Calculated properties

r²SCAN predicts that the AuPd<sub>2</sub>Zr<sub>2</sub>(100) surface (space group Cmcm) has a surface energy of 1.9 J/m2. r²SCAN predicts that the In<sub>6</sub>O<sub>12</sub>W(0001) surface (space group R-3) has a surface energy of 0.8 J/m2.